First-principles data

According to r²SCAN, GaIn3Na4O8 (No. 166) has a Ga 4p orbital occupancy per atom of 0.8, a band center ε_4p − E_VBM of occupied Ga states of -2.76 eV, an O 2p orbital occupancy per atom of 5.1 and a band center ε_2p − E_VBM of occupied O states of -1.59 eV.
At the r²SCAN+rVV10 level, AcTlCs2Cl6 (No. 14) shows a volume of 37.5 Å³ per atom.